DFT results

HSEsol gives In15MoS16Te8 in Cm a mass per unit volume of 4.51 g cm⁻³ and a decomposition energy (negative if stable) of 102 meV/atom.